Formula; Space group; Method; Result
triclinic Cl₆Cu₂NaPb; P1, no. 1; r²SCAN+rVV10; "μ_0M_s 0.053 T; degree of spin polarisation at the Fermi energy -100 %"
orthorhombic AsCoSc₄; Pnma, no. 62; r²SCAN; "μ_0M_s 0.12 T; degree of spin polarisation at the Fermi energy 23 %"
tetragonal BaCe₂CuS₅; I4/mcm, no. 140; r²SCAN; μ_0M_s 0.057 T
rhombohedral Np₃S₈Tl₃Zr; R-3m, no. 166; r²SCAN+rVV10; μ_0M_s 0.34 T